1. EuCoGe3 (100) (I4mm, No. 107), 8.5 Å thick layer: DFT-PBEsol net spin moment 1.35 μB/atom
2. Ta2W2S7Te (P1, No. 1), neutral Ta-site vacancy (V_{Ta}) (4-fold site), 24 atoms per supercell, pure elements as reference: DFT-r2SCAN (remark: doubtful: it includes the strain energy of another functional's geometry) defect formation energy 4.32 eV
3. Ti6Ni2N (C2/m), (100) surface, 15.1 Å film: DFT-r2SCAN surface energy 2.58 J m-2
4. TiNiAl5 (R3m, No. 160), Hf at the Ti position (Hf_{Ti}), 1 out of 4: r2SCAN+SOC D(E) averaged from about 0.4 eV below to about 0.4 eV above EF 0.481 states/eV per atom
5. Pt2Cu5Ge (100) (Pbam, No. 55), 10.5 Å thick layer: DFT-r2SCAN D(E) averaged from about 0.2 eV below to about 0.2 eV above EF 0.306 states/eV per atom
6. Fr2Zn2Te3 (C2/m, No. 12): HSE12s theoretical min. direct gap 1.381 eV
7. VRh3 (Pm-3m, No. 221), Mo at the Rh position (Mo_{Rh}), 1 out of 24: DFT-HSE06 substitutional energy 0.83 eV
8. YAl (Pm-3m): HSEsol D(E) averaged from about 0.2 eV below to about 0.2 eV above EF 0.279 states/eV per atom, average vF 7.307 10⁵ m/s
9. L12 TiIr3, Hf at the Ti position (Hf_{Ti}), 1 out of 8: MACE-MPA-0 (machine-learned potential) substitutional energy -0.10 eV
10. ZrSn2S6 (P-31m, No. 162), free-standing 2D crystal, number of layers: 1: r2SCAN+D3(BJ) IP 7.19 eV
11. In3GaAl2P6 (Pm, No. 6), neutral Al-site vacancy (V_{Al}) (site 2 of 2), cell size N_atoms = 24: PBEsol+SOC (remark: doubtful: the moment doesn't fit the electron count, so bands are partly filled on this k-mesh) total spin magnetic moment of the cell 1.203 Bohr magnetons, highest spin magnetic moment among all atomic sites 0.246 Bohr magnetons, highest atom-resolved orbital moment mL in absolute value 0.001 Bohr magnetons
12. M-carbon (C), neutral monovacancy (V_{C}) (site 4 of 4), cell size N_atoms = 32: DFT-PBEsol mean outward displacement of first-shell atoms from the defect site 0.098 Å, maximum change in position of a host atom 0.277 Å
13. Pb7Se4Te3 (Cm, No. 8): LC-ωPBE theoretical largest Eg near the Fermi energy 4.429 eV, theoretical HOMO-LUMO gap 4.429 eV
14. NbWSSe3 (Pmn21, No. 31), free-standing 2D crystal, 3-layer slab: DFT-r2SCAN D(E) averaged from about 0.2 eV below to about 0.2 eV above EF 0.411 states/eV per atom
15. HfZrS2Se2 (Cm, No. 8): r2SCAN+D3(BJ) (remark: doubtful) conduction-band effective mass 0.60 m₀
16. ZnSn2 (Fm-3m, No. 225), Cu at the Zn position (Cu_{Zn}), 1 out of 8: DFT-PBEsol (remark: doubtful) D(E) averaged from about 0.4 eV below to about 0.4 eV above EF 0.322 states/eV per atom
17. Ge7Si5C4 (P1, No. 1), P at the C position (P_{C}) (site 1 of 4), 1 out of 8: r2SCAN+SOC D(E) averaged from about 0.4 eV below to about 0.4 eV above EF 0.148 states/eV per atom
18. VIr3In2 (101) (P4/mmm, No. 123), 11.2 Å thick layer: PET-MAD-S 1.6 (machine-learned potential) surface energy 1.95 J m-2
19. Ba2CdAsBi (110) (Cmc21, No. 36), 13.7 Å thick layer: DFT-r2SCAN theoretical band gap 0.67 eV
20. In2Ga2Al3N7 (Cm, No. 8): DFT-r2SCAN density 5.410 g/cm^3, mean distance to the closest neighbouring atom 1.931 Å, unit-cell edge length a 23.23 Å, lattice constant b 3.224 Å, c lattice constant 4.582 Å, angle between the a and c axes of the conventional cell 101.4 °
21. Au5Sb3 (Pmm2): DFT-PBEsol (remark: doubtful) D(E) averaged from about 0.4 eV below to about 0.4 eV above EF 0.347 states/eV per atom
22. CdSn4Se5 (001) (I4/mmm, No. 139), 14.7 Å thick layer: DFT-PBEsol D(E) averaged from about 0.2 eV below to about 0.2 eV above EF 0.145 states/eV per atom
23. X2-Sc2SiO5, neutral He in an interstitial position (He_{i}), cell size N_atoms = 32: GW (G₀W₀@PBEsol) theoretical largest Eg near the Fermi energy 7.098 eV, theoretical HOMO-LUMO gap 7.098 eV
24. W6Ni7 (10-11) (R-3m, No. 166), 4.0 Å thick layer: DFT-PBEsol surface energy 3.30 J m-2